Simulation summary

| crystal | theory | remark | rate per path of hopping in the second easiest direction (25 °C) [s⁻¹] | rate per path of hopping in the second easiest direction (100 °C) [s⁻¹] | rate per path of hopping in the second easiest direction (250 °C) [s⁻¹] | rate per path of hopping in the second easiest direction (400 °C) [s⁻¹] |
|---|---|---|---|---|---|---|
| a single Co adatom on Cu(110) | transition-state theory on PBEsol with r2SCAN+rVV10's prefactor | the same calculation in r2SCAN+rVV10 missed its lab check on barriers | 6.1e-17 | 3.8e-11 | 0.00015 | 0.70 |